DFT results

| Compound | Symmetry | System | Functional | Remark | RPBE dissociative adsorption energy of N2 (adjacent fragments) [eV] |
|---|---|---|---|---|---|
| Ca4InO | Cmcm | (010)-oriented surface | RPBE | on (010), next to Ca and In | -0.66 |
| La3NaTl4 | Im-3m | (110)-oriented surface | RPBE | on the LaTl side of (110), next to La and Na | -2.38 |